Q: What does PBE give for Pt2BC2 in I4/mmm, No. 139?
A: The V/N is 10.7 Å3/atom.

Q: What does PET-OMat-S (machine-learned potential) give for Ag2CuAl2 intermetallic in R3m, No. 160?
A: The V/N is 16.0 Å3/atom.

Task: estimate the r2SCAN result for ThAu2Al2 intermetallic in P4/nmm, No. 129.
Answer: a 4.397 angstrom, c-axis lattice parameter 10.41 angstrom, ρ 11.22 g/cm^3, average nearest-neighbor distance ⟨d_NN⟩ 2.699 angstrom, minimum first-shell coordination distance d_min of Th 3.337 angstrom and largest Th–ligand distance in the first coordination shell 3.432 angstrom

Task: estimate the PBE result for Sr4V3O10 in I4/mmm (+1% biaxial strain in the (001) plane).
Answer: DOS within ~0.4 eV of E_F 0.352 states/eV per atom, spin polarisation near the Fermi level 22.77 %, maximum site-projected spin moment 0.417 μB, strain energy 2.581 meV per atom and mean in-plane stress σ_∥ (positive = tensile) 2.617 GPa

Task: estimate the HSE03 result for Sn2Sb2Te5 in R3m (+2% biaxial strain in the (0001) plane, other dimensions held).
Answer: calculated band gap 0.00 eV

Q: What does SCAN give for In4PAsSb2 in R3m, No. 160?
A: The calculated band gap is 0.00 eV.

Measurements on CoFe (wairauite, Pm-3m) find a density of 8.23 g/cm³ (calculated from X-ray cell).
Task: estimate the PBEsol result for CoFe intermetallic in P3m1, No. 156.
Answer: a 2.468 angstrom, c-axis lattice parameter 12.21 angstrom, ρ 8.878 g/cm^3 and average nearest-neighbor distance ⟨d_NN⟩ 2.456 angstrom

Task: estimate the Stillinger-Weber (force field) result for ordered CdS0.5Te0.5 in P-4m2, No. 115 (+1.5% (110) biaxial strain).
Answer: lowest Γ-point phonon frequency excluding acoustic modes (imaginary reported as negative) 100.1 1/cm

Q: What does PET-OMAD-S+D3(BJ) (machine-learned potential) give for W3MoS2Se6 in P3m1 (-1% uniaxial strain along [1-100])?
A: The strain energy is 1.213 meV per atom and the stress along the uniaxial loading direction (positive for tension) is -2.116 GPa.

Q: What does AM05 give for Sr2H2ClBr in P4mm, No. 99 (+6.75% [110]/[001] shear strain)?
A: The strain energy is 6.965 meV per atom and the stress in shear is 1.625 GPa.

Q: What does rSCAN give for the cobalt tin sulfide CoSnS3 in R3c, No. 161 (ferromagnetic order) (remark: doubtful)?
A: The DOS within ~0.2 eV of E_F is 0.159 states/eV per atom and the spin polarisation near the Fermi level is 99.85 %.

Task: estimate the PBE+U result for Gd3Au6Ga2 intermetallic in Im-3m, No. 229.
Answer: magnetic moment per atom 2.06 μB per atom